Calculated properties

| Formula | Functional | Remark | E_m of the substitutional Y–Rh vacancy pair along [1-10] [eV] | E_m of the substitutional Y–Rh vacancy pair along [33-2] [eV] |
|---|---|---|---|---|
| Y diffusion along the Σ11 (113)[1-10] symmetric tilt grain boundary in fcc Rh | GGA-PBEsol | the same calculation in r2SCAN missed its lab check | 2.71 | 3.31 |